DFT results

When t-Hf0.5Zr0.5O2:Eu (P42/nmc) with 18.8% Eu on the cation sublattice and 4.69% charge-compensating V_O on the O sublattice (no applied stress, one SQS realization with cell contents Hf13Zr13Eu6O61) is calculated with HSE06 (remark: not checked against measurements; the tetragonal cell is distorted, and is tetragonal only on average; nearer to cubic than to tetragonal; 4f levels left out), the calculated band gap (counting any defect levels) is 5.6 eV. We ran LDA on Y,Si-codoped polar orthorhombic (Pca2_1) ZrO2 with Y on 6.25% and Si on 3.12% of the cation sites and compensating vacancies on 1.56% of the O sites (stress-free, one Zr29Y2SiO63 SQS, monodomain, 1 = long axis, 3 = polarization direction with fluorite as the nonpolar reference) (remark: not checked against measurements) and found that its elastic constant C44 is 69 GPa, its elastic constant C55 is 67 GPa and its elastic constant C66 is 105 GPa. When tetrakis(dimethylamido)hafnium adsorbed on model ruthenium native oxide, disordered RuO2 on Ru(0001), OH density 3.8 per nm² (simulation cell cross-section 1.57 nm²) is calculated with RPBE//r2SCAN+rVV10 (remark: not checked against measurements; a structure isn't fully relaxed; includes a change of the surface's moments; includes a rearrangement of the surface; its electronic state is in doubt; one patch of a glass that a learned potential made), the molecular adsorption energy (negative if bound) is -0.27 eV. When an O atom (bonded to 1 In, 1 Ga and 1 Zn; 2.69 Å from the defect) at an O vacancy (charge 0; the missing O was bonded to 1 In and 2 Ga; nearest metals In at 1.5 Å, Ga at 1.7 Å, Ga at 2.8 Å, Zn at 3.2 Å and Zn at 3.3 Å) in amorphous 2:1:1 indium-gallium-zinc oxide is calculated with HSE06 on r2SCAN geometries (remark: such values missed their lab check; a learned potential made the glass), the quadrupole coupling C_Q of ¹⁷O is -2.94 MHz. We ran B2GP-PLYP-D3(BJ)//ωB97X-D3(BJ) on the gas-phase dissociative ionization e⁻ + AlMe2Br → AlMeBr⁺ + CH3 + 2 e⁻ (remark: not checked against measurements) and found that its thermochemical threshold energy at 0 K is 10.24 eV. We ran HSE06 ΔSCF on r2SCAN+rVV10 geometries on an N atom (in C4H12NSi; bonded to 2 C and Si) of the adsorbed product of the step N-H* + SiH2(NEt2)2 → N-SiH2(NEt2)* + HNEt2 on (0001) face of beta-Si3N4 bearing 6.0 NH2 and 6.0 NH species per square nanometre (at a coverage of 0.67/nm²) (remark: not checked against measurements; the product may have lower forms) and found that its core-level N 1s binding-energy shift (relative to N bonded to 2 C and Si in gaseous SiH2(NEt2)2) is -1.01 eV. We ran r2SCAN on r2SCAN+rVV10 geometries on a free-standing (011) film of 8 cation layers cut from polar orthorhombic (Pca21) HfO2 (polar axis c, with 2 H2O taken up on each face and 1 × (H⁺ taken off on the positive face and H⁺ added on the negative face) per 37 Å² cell) (remark: not checked against measurements) and found that its surface energy (mean of both faces, relative to the crystal and free H2O at 0 K) is 0.3 J/m2, its energy relative to the bulk monoclinic (P21/c) phase and free H2O at 0 K is 143.4 meV per cation and its energy of the crystal that it was cut from relative to the bulk monoclinic (P21/c) phase is 61.7 meV per cation. When the reaction Si3H8(g) + H* → SiH3* + Si2H6(g) (exchange with a surface group; the molecule's Si atom gives one of its own H atoms to the leaving group, and takes the surface's) at a surface Si atom on H-covered Si(001)-2×1, strained by −1.5% in its plane (periodic surface cell, 2.29 nm²) is calculated with transition-state theory on rev-vdW-DF2//r2SCAN+rVV10 (remark: not checked against measurements; a higher saddle may lie on the way), the log10 of the rate constant of crossing the barrier in s⁻¹ (from the adsorbed state, 800 °C) is 4.8 and the log10 of the rate constant of crossing the barrier in s⁻¹ (from the adsorbed state, 1000 °C) is 6.1. When a hydroxyl's H at interstitial H (charge +1) in amorphous 1:1:2 indium-gallium-zinc oxide is calculated with HSE06 on r2SCAN geometries (remark: such values missed their lab check, which had only other elements; a learned potential made the glass; some sites include a lasting rearrangement of the glass), the size of the quadrupole coupling C_Q of ²H (mean over the 6 sites where its O is bonded to 1 In and 2 Zn) is 0.249 MHz. When (dimethylamino)trimethylsilane adsorbed on clean (001) surface of C54-type TiSi2 (simulation cell cross-section 1.57 nm²) is calculated with optB88-vdW//r2SCAN+rVV10 (remark: not checked against measurements; includes a rearrangement of the surface; the slab has a lower form), the molecular adsorption energy (negative if bound) is -1.23 eV. When substitutional F on the O site in amorphous In-Ga-O (In:Ga = 1:2) (O site originally coordinated by Ga (1.78 Å) and two In (2.05 and 2.12 Å)) is calculated with HSE06 (remark: a learned potential made the glass; not checked against measurements; one site in one model), the reaction energy of filling the O vacancy (negative if favourable) (from ½F2, charge 0 when empty and +1 when filled, Fermi level at the conduction band minimum) is -3.86 eV and the reaction energy of filling the O vacancy (negative if favourable) (from ½F2, charge +2 when empty and +1 when filled, Fermi level at the conduction band minimum) is -5.45 eV. We ran r2SCAN-D4//ωB97X-D3(BJ) on the gas-phase dissociative electron attachment e⁻ + BaI → Ba + I⁻ (remark: not checked against measurements; the neutral has a lower form) and found that its thermochemical threshold energy at 0 K is 0.62 eV. When Hf_Ga at the 180° (10-10) domain wall in wurtzite GaN (IDB* zigzag inversion boundary, net charge +1 on the defect, defect density on the wall 1 per 99 Å²) is calculated with r2SCAN on r2SCAN+rVV10 geometries (remark: not checked against measurements; uncorrected for its images' field, which can attract the wall), the binding energy to the wall (positive if they attract) is 0.081 eV and the size of its energy difference between the two domains is 0.000 eV. When gaseous InF3(PMe3) (name: trifluoro(trimethylphosphine)indium) is calculated with ωB97X-D3(BJ), the In-F distance (center to ligand) is 1.965 Å, the In-P distance is 2.538 Å, the F-In-F angle is 116 degrees, the smallest F-In-P angle is 101 degrees and the largest F-In-P angle is 103 degrees. We ran r2SCAN ΔSCF on HSE06 geometries on an O atom (bonded to 3 Ga at 1.83 to 1.92 Å; 5.8 Å into the β-Ga2O3 from the interface) in a stack of non-crystalline SiO2 on the (-201) plane of beta-phase Ga2O3 (remark: atoms' shifts narrowly missed their lab check; one small model of the interface) and found that its core-level O 1s binding-energy shift (relative to the mean line inside the β-Ga2O3) is 0.13 eV. We ran rev-vdW-DF2 on the reaction Al(CH3CH(CH2)CH3)(EtCp)* → Al(EtCp)* + CH3CH(CH2)CH3* on Al/Ir-terminated IrAl(110) (remark: this method puts whole depositions too far uphill) and found that its reaction energy (each species adsorbed separately) is 0.22 eV. We ran rev-vdW-DF2 on one C solute atom at a substitutional site 1.7 Å under the FM Ni(100) surface (C displaced from the lattice site after relaxation) (remark: this method missed its lab check on pure metals) and found that its substitution energy (C taken from gaseous CH4 minus 2 H2, Ni returned to ferromagnetic solid Ni) is 1.88 eV and its segregation energy (from the like site 5.2 Å deep, negative if this site is favored) is -1.15 eV. When an O atom (bonded to 2 Ga and 1 Zn; 3.22 Å from the defect) at interstitial H (charge -1; as a hydroxyl; nearest metals Zn at 2.5 Å, Zn at 2.5 Å, In at 2.6 Å, In at 2.9 Å and In at 3.0 Å) in amorphous 4:2:3 indium-gallium-zinc oxide is calculated with r²SCAN (remark: such values missed their lab check; a learned potential made the glass; it may ionize in a larger cell; metals trap two of the electrons, and in HSE06 such forms are almost never as stable as charge +1), the quadrupole coupling C_Q of ¹⁷O is 5.76 MHz and the field-gradient asymmetry η is 0.51. We ran B2GP-PLYP-D3(BJ)//ωB97X-D3(BJ) on the reaction SiCl3Br(g) → SiCl2Br(g) + Cl(g) (remark: not checked against measurements) and found that its bond dissociation energy at 0 K is 4.53 eV. When the Ga_Si–H_i pair in alpha-quartz SiO2 (space group P3_221) (charge -1, spin 1/2, about C1 symmetry, nucleus: O with 1 Si at 1.58 Å and 1 Ga at 1.84 Å, 1.84 Å from the atom with the most spin) is calculated with DD-PBE0 on HSE06 geometries (remark: this charge is never the stable one), the isotropic ¹⁷O hyperfine coupling a is -63.2 MHz, the axial ¹⁷O hyperfine coupling b (A∥ = a + 2b) is -12.7 MHz, the quadrupole coupling eQVzz/h of ¹⁷O is -3.61 MHz and the net spin on the atom (in its Voronoi cell) is 0.077 electrons. When a (001)-oriented SrVO3/P4mm-KNbO3/SrVO3 heterostructure with SrO-terminated electrodes under short-circuit boundary conditions (17-cation-layer film, NbO2 termination, SrVO3 (cubic perovskite) strained to the film lattice, abrupt monodomain model) is calculated with LDA on r2SCAN+rVV10 geometries (remark: the same calculation in HSE06 missed its lab check; sensitive to the k-mesh; carriers spilled into the film in r2SCAN+rVV10, so barriers and fields reflect a pinned band edge, not the interface), the electron barrier (interface that the polarization points away from) is -0.28 eV, the electron barrier (interface that the polarization points toward) is -0.41 eV, the hole barrier (interface that the polarization points away from) is 1.80 eV and the hole barrier (interface that the polarization points toward) is 1.92 eV. When the dissociation of adsorbed AlCl into adsorbed Al and Cl on Co(0001) is calculated with rev-vdW-DF2, the Al-Cl distance in the transition state (breaking bond) is 2.39 Å, the magnitude of the transition state's imaginary frequency (rigid slab) is 27 cm-1, the net Bader charge on the adsorbate in the transition state is 0.42 e and the zero-point correction to the forward barrier is -0.02 eV. We ran a collision-limit estimate on ωB97M(2)//PBE0-D3(BJ) on the gas-phase reaction Ge(NH2)2 → Ge(NH2) + NH2 (remark: not checked against measurements) and found that its log10 of an upper bound on the high-pressure rate constant in s⁻¹ (200 °C) is -21.8, its log10 of an upper bound on the high-pressure rate constant in s⁻¹ (300 °C) is -15.0 and its log10 of an upper bound on the high-pressure rate constant in s⁻¹ (400 °C) is -10.2. We ran ωB97M-V//ωB97X-D3(BJ) on the gas-phase dissociative ionization e⁻ + Te(NMe2)(OH) → Te(OH)⁺ + NMe2 + 2 e⁻ (remark: not checked against measurements) and found that its thermochemical threshold energy at 0 K is 10.55 eV. When gaseous Mn(CO)4 (name: tetracarbonylmanganese) is calculated with B2GP-PLYP-D3(BJ)//ωB97X-D3(BJ) (remark: not checked against measurements; the double hybrid and the other functionals disagree; a ground state's spin is unsure; spin-contaminated), the adiabatic electron affinity is 3.55 eV. When the reaction [C2H5O]* + Mo(PhEt)2 → [C2H5O]Mo(PhEt)* + PhEt (Mo(PhEt)2 = bis(ethylbenzene)molybdenum) at a full inhibitor layer of ethanol (bound by EtOH → C2H5O* + ½ H2; 5.9 per nm²), less one molecule per cell, on bare Mo(110) (1.54 nm² cell) is calculated with optB88-vdW//r2SCAN+rVV10 (remark: not checked against measurements; a structure isn't fully relaxed; the reference layer relaxed to a lower form; the separated products may be too high), the reaction energy (from the separated reactants to the separated products) is 0.03 eV. We ran rev-vdW-DF2 on the Ru_Co defect 3.8 Å beneath the Si-terminated (111) surface of CoSi2 (remark: this method missed its lab check on pure metals; the thin clean slab is slightly more stable with its upper planes slid; a whole plane shifted sideways, so it may depend on the slab's size) and found that its substitution energy (Ru taken from solid Ru, Co returned to ferromagnetic solid Co) is 0.84 eV. When C2H6 adsorbed on Hf/N-terminated HfN(100) is calculated with optB88-vdW//rev-vdW-DF2 (remark: the same calculation in rev-vdW-DF2 missed its lab check on binding energies; the program warned about an electronic state), the harmonic free energy of adsorption at 10 Pa (200 °C) is 0.66 eV, the harmonic free energy of adsorption at 10 Pa (300 °C) is 0.86 eV and the harmonic free energy of adsorption at 10 Pa (400 °C) is 1.06 eV. We ran PBEsol + SOC + Landauer transport on Co at the Σ3 (111)[1-10] symmetric tilt grain boundary in bcc W (interstitial, 1.44 solute atoms per nm²) (remark: the same calculation in r2SCAN missed its lab check on pure metals' clean boundaries; may not be converged) and found that its specific resistance added to the clean boundary's is -0.19 fΩ m², its specific resistance is 1.25 fΩ m², its mean electron reflection probability is 49.7 % and its Landauer conductance per area is 0.3972 ×10¹⁵ S/m². When a C atom (bonded to 2 H and O, and to Ru of the surface) of intact adsorbed HCHO on adsorbate-free Ru (0001) facet (at a coverage of 0.99/nm²) is calculated with r2SCAN ΔSCF on r2SCAN+rVV10 geometries (remark: not checked against measurements), the core-level C 1s binding-energy shift (relative to C bonded to 2 H and O in gaseous HCHO, after adding the adsorbate-free surface's work function) is -5.42 eV, the initial-state part of the C 1s shift (relative to C bonded to 2 H and O in gaseous HCHO, after adding the adsorbate-free surface's work function) is -0.80 eV and the final-state (screening) part of the C 1s shift (relative to C bonded to 2 H and O in gaseous HCHO, after adding the adsorbate-free surface's work function) is -4.62 eV. When the gas-phase ion-pair formation e⁻ + AlH2(NHtBu) → AlH(NHtBu)⁺ + H⁻ + e⁻ is calculated with r2SCAN-D4//ωB97X-D3(BJ) (remark: not checked against measurements), the thermochemical threshold energy at 0 K is 9.05 eV. When gaseous TaFCl4⁻ (doublet, anion of: tetrachlorofluorotantalum) is calculated with ωB97X-D3(BJ), the zero-point energy is 0.181 eV, the lowest harmonic wavenumber is 66 cm-1 and the highest harmonic wavenumber is 651 cm-1.